Simulation summary

an unsupported (101) nanosheet comprising 6 cationic layers of t-ZrO2 (P42/nmc) (indexing cell: 3.6 × 3.6 × 5.2 Å, surfaces: bare, defects per 45 Å² cell: 2 Sm_Zr and 1 V_O, dopant position: outermost cation layer) was studied in PBEsol on r2SCAN+rVV10 geometries (remark: the same calculation in r2SCAN+rVV10 missed its lab check; the doped film is only metastable with the dopants in the middle), where its Sm segregation energy relative to the central layer of the film, negative for favorable segregation equals -0.554 eV per Sm.